Calculated properties

Formula  Symmetry  Case  Theory  Remark  Result
Mg2Ag3In3  P-6m2  +2.4% biaxial strain in the (0001) plane, other dimensions held  DFT (PBEsol)  -  density of states within about 0.2 eV of the Fermi level 0.308 states/eV per atom
orthorhombic TiNbGe2Si2  F222  -1% uniaxial strain along [010]  DFT (PBE)  -  density of states within about 0.2 eV of the Fermi level 0.287 states/eV per atom; energy relative to the unstrained cell 1.310 meV/atom; uniaxial stress, positive in tension -2.771 GPa
ZrVSe2Te2  -  sheet, +0.8% biaxial strain in its plane  PW91  -  density of states within about 0.2 eV of the Fermi level 0.569 states/eV per atom; spin polarisation near the Fermi level 64.25 %; largest spin moment on one atom 1.293 μB
hexagonal Co3CuIn2  P-6m2  at 12 GPa  WC  -  density of states within about 0.2 eV of the Fermi level 1.442 states/eV per atom; spin polarisation near the Fermi level -70.59 %; largest spin moment on one atom 1.218 μB
monoclinic TiPdTe2S2  P2/m  -  rev-vdW-DF2  -  density of states within about 0.2 eV of the Fermi level 0.480 states/eV per atom
monoclinic AuCu3Ge4  P2/m  -1.5% uniaxial strain along [100]  DFT-LDA  -  density of states within about 0.2 eV of the Fermi level 0.338 states/eV per atom
monoclinic Ni3Au3Sn2  Pm  -0.5% biaxial strain in the (001) plane  DFT (PBEsol)  doubtful: the average over energy may be far from the value at the Fermi level itself, and can even change the other way  density of states within about 0.2 eV of the Fermi level 0.512 states/eV per atom
Si2CGe  P3m1  +1.6% biaxial strain in the (11-20) plane  DFT (PBE)  -  density of states within about 0.2 eV of the Fermi level 0.195 states/eV per atom
monoclinic SbGaNP  Pm  +0.75% uniaxial strain along [001]  DFT (PBEsol)  -  density of states within about 0.2 eV of the Fermi level 0.117 states/eV per atom; energy relative to the unstrained cell 0.174 meV/atom; uniaxial stress, positive in tension 0.412 GPa
monoclinic Pt3NiGeSi3  Pm  at 4 GPa  DFT (PBEsol)  -  density of states within about 0.2 eV of the Fermi level 0.274 states/eV per atom
Ag3In3BiSb  Pmm2  -  DFT (PBEsol)  doubtful: the k-mesh, or the interpolation on it, may be too coarse  density of states within about 0.2 eV of the Fermi level 0.379 states/eV per atom
orthorhombic CoB  Pnma  at 5 GPa  DFT (r2SCAN)  doubtful  density of states within about 0.2 eV of the Fermi level 0.168 states/eV per atom
trigonal TaWN2  P3m1  +1.5% biaxial strain in the (0001) plane  DFT-LDA  -  density of states within about 0.2 eV of the Fermi level 0.703 states/eV per atom; mean Fermi velocity 2.942 10⁵ m/s
alpha-Ti  P63/mmc  -  WC  -  density of states within about 0.2 eV of the Fermi level 1.062 states/eV per atom; mean Fermi velocity 2.775 10⁵ m/s; energy relative to the bcc structure -96.55 meV/atom
orthorhombic NbTi3Si2Ge2  Pmmm  -  DFT (r2SCAN)  -  density of states within about 0.2 eV of the Fermi level 0.543 states/eV per atom
rhombohedral CuBi  R-3m  on the lattice of CuIn  DFT (PBE)  -  density of states within about 0.2 eV of the Fermi level 0.311 states/eV per atom; mean Fermi velocity 13.81 10⁵ m/s
trigonal ZrPtSe4  P-3m1  -3% uniaxial strain along [11-20], other dimensions held  DFT-LDA  -  density of states within about 0.2 eV of the Fermi level 0.181 states/eV per atom
CdGeH3F3  Pmmm  on the lattice of CdSnH3F3  DFT (PBE)  -  density of states within about 0.2 eV of the Fermi level 0.117 states/eV per atom
cubic BaGd  Pm-3m  +1% biaxial strain in the (001) plane  DFT (PBE)  doubtful  density of states within about 0.2 eV of the Fermi level 2.382 states/eV per atom; spin polarisation near the Fermi level -32.43 %
tetragonal CoNiSnSi  P4mm  -  DFT (PBE)  doubtful  density of states within about 0.2 eV of the Fermi level 0.634 states/eV per atom
Bi3Se4  -  two-dimensional (2D) nanosheet  rSCAN  -  density of states within about 0.2 eV of the Fermi level 0.352 states/eV per atom
InAgO  Cmme  -  BLYP  doubtful: it relaxed to a cell whose proportions differ from the given one's by over 8%  density of states within about 0.2 eV of the Fermi level 0.041 states/eV per atom
hexagonal CuNi  P-6m2  at 7.5 GPa  LDA (VWN)  doubtful  density of states within about 0.2 eV of the Fermi level 0.841 states/eV per atom; largest spin moment on one atom 0.000 μB
orthorhombic AlB3As4  Pmm2  at 1 GPa  PBE+D3(BJ)  doubtful  density of states within about 0.2 eV of the Fermi level 0.073 states/eV per atom